crystal & symmetry & case & functional & remark & calculated E$_{gap}$ [eV] & experiment \\
\hline
B$_{4}$P$_{2}$AsSb & Pmm2 & +2% uniaxial strain along [001] & PBEsol0 & - & 1.90 & - \\
Sn$_{2}$CSe$_{6}$ & C222 & at 3 GPa & DFT (r2SCAN) & doubtful: so small a gap may close between the k-points & 0.03 & - \\
ordered In$_{0.5}$Al$_{0.5}$P$_{0.5}$Sb$_{0.5}$ & Pmm2 & +2.4% uniaxial strain along [001] & GW (G0W0 from PBE) & - & 0.58 & - \\
TaCoAl$_{2}$ & Fmmm & - & DFT (PBEsol) & - & 0.00 & - \\
In2SbI & - & sheet & DFT (r2SCAN) & - & 1.47 & - \\
BaFe$_{2}$TiO$_{6}$ & R3 & +1% uniaxial strain along [0001] & DFT (r2SCAN) & - & 1.48 & - \\
ordered Ga$_{0.2}$Al$_{0.8}$P & Imm2 & +1% uniaxial strain along [010], other dimensions held & PBE0@PBE & - & 2.89 & - \\
trigonal GeSb$_{4}$Te$_{7}$ & - & - & GLLB-SC & - & 0.32 & GeSb4Te7 (amorphous): optical gap 0.5 eV (film, optical transmission) \\